{"formula": "LaMgIr", "sg": "P-62m", "xc": "DFT-r2SCAN", "density of electronic states at εF [per eV per atom]": 0.53}
{"formula": "SrPtIn", "sg": "Pnma", "xc": "DFT-r2SCAN", "resistivity–mean free path product along the worst axis [×10⁻¹⁶ Ω m²]": 27.9}
{"formula": "Ni2CoSb", "sg": "P4/mmm", "case": "121Sb Mössbauer spectrum", "xc": "DFT-r2SCAN", "Sb IS vs. InSb [mm/s]": 3.12, "Sb quadrupole coupling constant [mm/s]": -0.75, "Vzz(Sb) [×10²¹ V/m²]": 1.72, "asymmetry parameter η of the Sb EFG tensor": 0.00}
{"formula": "CeCrF5", "sg": "C2/c", "xc": "r2SCAN+U", "Ce atomic magnetic moment μ(Ce) [μ_B]": 0.95, "Cr atomic magnetic moment μ(Cr) [μ_B]": 3.10}
{"formula": "orthorhombic bismuth antimonide", "sg": "Pmma", "xc": "r2SCAN+rVV10", "unsigned quadrupole coupling constant (QCC) of Sb [MHz]": 99.2, "highest pure quadrupole resonance frequency of antimony [MHz]": 29.2}
{"formula": "hexagonal YMn2Al9", "sg": "P6/mmm", "xc": "DFT-r2SCAN", "magnetic moment [Bohr magnetons per atom]": 0.03}
{"formula": "tetragonal K8BaTe6", "sg": "I-42m", "xc": "r2SCAN+rVV10", "unsigned quadrupole coupling constant (QCC) of Ba [MHz]": 53.0, "highest pure quadrupole resonance frequency of barium [MHz]": 26.5}
{"formula": "monoclinic Pd4Pt3Zn", "sg": "C2/m", "xc": "DFT-r2SCAN", "number of electrons in occupied 4d states per Pd atom": 9.3, "DOS-weighted average of E − EF over occupied Pd 4d states [eV]": -2.78, "number of electrons in occupied 5d states per Pt atom": 9.0, "DOS-weighted average of E − EF over occupied Pt 5d states [eV]": -3.01, "number of electrons in occupied 3d states per Zn atom": 10, "DOS-weighted average of E − EF over occupied Zn 3d states [eV]": -7.06}
{"formula": "rhombohedral Ba4Pd3", "sg": "R-3m", "xc": "DFT-r2SCAN", "ħω_p (intraband, unscreened) [eV]": 2.50, "minimum unscreened ħω_p over polarizations [eV]": 2.29, "lowest plasmon excitation energy [eV]": 8.20, "solar energy absorption of an opaque layer [%]": 53, "light transmittance τv of a 10 nm layer [%]": 37, "hyperbolic bandwidth [eV]": 0.00}
{"formula": "hexagonal Zr4GaSnN2", "sg": "P-6m2", "xc": "DFT-r2SCAN", "volume per atom [A^3/atom]": 16.7}
{"formula": "NaPu2F9", "sg": "Cc", "xc": "r2SCAN+U", "calculated band gap [eV]": 2.43}
{"formula": "rhombohedral La2Th5O13", "sg": "R3m", "xc": "DFT-HSE06", "calculated direct band gap [eV]": 4.07, "calculated band-gap energy (incl. SOC) [eV]": 3.57, "calculated SOC-corrected minimum direct gap [eV]": 3.97}
{"formula": "trigonal Ba3Pd9SbP2", "sg": "P-3m1", "xc": "DFT-r2SCAN", "E_f [eV per atom]": -0.69}
{"formula": "ZrVZn4", "sg": "F-43m", "xc": "DFT-r2SCAN", "mean net atomic charge of Zr from Bader analysis [e]": 1.34, "mean net atomic charge of V from Bader analysis [e]": 0.64, "mean net atomic charge of Zn from Bader analysis [e]": -0.49}
{"formula": "monoclinic Ca2CdTeO6", "sg": "P21/c", "xc": "DFT-r2SCAN", "effective mass of holes at 8° to the ab-plane normal [m₀]": 2.0, "hole effective mass along b [m₀]": 6.3, "mh at 8° to [100] [m₀]": 7.3}
{"formula": "cubic Cs2MgPuBr6", "sg": "Fm-3m", "xc": "r2SCAN+rVV10", "E_f [eV per atom]": -1.89}